| crystal | space group | system | method | remark | result | observed |
|---|---|---|---|---|---|---|
| ZnPbB2O5 | C2, No. 5 | - | r2SCAN+rVV10 | - | formation energy -2.12 eV atom⁻¹ | - |
| MoCu2Se4 | I-42m, No. 121 | - | r2SCAN+D4 | - | sliding energy barrier 5.59 meV/Å^2; sliding barrier ΔE_slide (larger value if there are two inequivalent gaps) 5.59 meV/Å^2 | - |
| BiRhSr | P21/c, No. 14 | - | r2SCAN | - | shear elastic modulus 16 GPa; elastic modulus 44 GPa | - |
| zinc-blende InAs | F-43m | - | G₀W₀@r2SCAN | - | bandgap calculated with G0W0 0.34 eV | band gap = 0.36 eV (zinc blende) |
| CsCl-type CdEu | - | - | r2SCAN | - | bulk modulus B 34 GPa | - |
| RhSbAs | P21/c, No. 14 | - | r2SCAN | - | shear elastic modulus 81 GPa; elastic modulus 202 GPa | - |
| La2O2Te | I4/mmm, No. 139 | - | DD-r2SCANH with spin-orbit coupling | - | E_g^dir − E_g (DD-r2SCANH) 0.16 eV | - |
| ZrSi2O6 | C2/c | interstitial Mg | r2SCAN, against HSE06's band edges | - | trap depth of the deepest defect level, relative to the nearest band edge 2.39 eV | - |
| Cu15Te8 | P3m1, No. 156 | - | r2SCAN+rVV10 | with most of the surface rearranged | equilibrium crystal shape (ECS) elongation 1; flatness of the equilibrium crystal shape 1.63; percentage area of the main crystallographic form in the equilibrium habit 46 %; ⟨γ⟩_Wulff 0.369 J m⁻²; 5 nm particle formation energy 0.010 eV atom⁻¹; sphericity (Wulff construction) 0.85 | - |
| Al2Co3Mn | P4/mmm, No. 123 | - | r2SCAN | - | formation energy -0.39 eV atom⁻¹ | - |
| Lu2GeO5 | C2/c, No. 15 | - | r2SCAN | - | formation energy -3.14 eV atom⁻¹ | - |
| AlCr2TiC2 | P63/mmc, No. 194 | - | r2SCAN | - | maximum local magnetic moment 1.56 Bohr magnetons; magnetization 0.00 T; magnitude of the spin polarization at the Fermi level 0.00 %; energy of the lowest non-ferromagnetic order relative to the ferromagnetic state -38 meV per magnetic atom | - |
| Be2Sn2As3P | C2 | - | HSE06 | - | hole Fermi surface complexity factor (HSE06) 0.9; m_h* in the lightest direction (HSE06) 0.21 m0; largest principal hole effective mass (HSE06) 0.65 m0; smallest HSE06 direct gap between the top two valence bands near the band edge 0.11 eV; assured N_v*K* for holes (HSE06) 0.9; assured DOS mass m_d* for holes from HSE06 0.29 m0 | - |
| MgHgSe2 | P-4m2 | - | r2SCAN+rVV10, without spin-orbit coupling, averaged at 300 K, over all directions | - | average effective mass of holes 0.85 m0 | - |
| Mn2ScB2 | I4/mmm, No. 139 | (110)-oriented surface | r2SCAN | - | E_vac − E_F 3.83 eV | - |
| β-CdP2 | P43212 | - | r2SCAN+rVV10 | - | bulk modulus B 65 GPa | - |